DFT results

Mo3O12W, 2D sheet | GGA-PBEsol | enthalpy of formation -2.00 eV atom⁻¹
Hf2Nb3SiCN3 [Imm2] | GGA-PBE | enthalpy of formation -0.94 eV atom⁻¹